DFT results

According to DFT-PBEsol, the band of the O-H stretch of weakly hydrogen-bonded OH bonded to Mg and Si (one mode per cell) at the reacting site after the step Mg-O-H* + HfCl4 → Mg-O-HfCl3* + HCl (earlier: MgCp2 binds at O-H and loses Cp as CpH, then H2O replaces the grafted group's Cp with OH, releasing CpH) on α-cristobalite SiO2(101) with a single-silanol density of 4.9 nm⁻² (1.6 nm² cell) (remark: not checked against measurements; the product may have lower forms) has an out-of-plane IR intensity per cell of 420 km/mol.